Simulation summary

According to DFT-PBEsol, tetragonal PuAsSe (P4/nmm) has a largest local moment of 4.62 μ_B, a magnetization of 0.88 T, an abs(P(E<sub>F</sub>)) of 92 % and an E(lowest non-FM order) − E(FM) of 8 meV per magnetic atom.
According to DFT (r2SCAN), hexagonal La<sub>3</sub>Sr<sub>2</sub>Sb<sub>3</sub>As (P6<sub>3</sub>/mcm) has a largest local moment of 0.07 μ_B, a magnetization of 0.03 T, an abs(P(E<sub>F</sub>)) of 62 % and an E(lowest non-FM order) − E(FM) of 4.1 meV per magnetic atom.
According to DFT-PBE, hexagonal CeHSe (P6<sub>3</sub>/mmc) has a largest local moment of 0.85 μ_B, a magnetization of 0.21 T, an abs(P(E<sub>F</sub>)) of 100 % and an E(lowest non-FM order) − E(FM) of 7 meV per magnetic atom.
At the DFT-PBE level, tetragonal CoLa<sub>2</sub>BaO<sub>5</sub> (I4/mcm) shows a largest local moment of 2.22 μ_B, a magnetization of 0.25 T and an E(lowest non-FM order) − E(FM) of 2 meV per magnetic atom.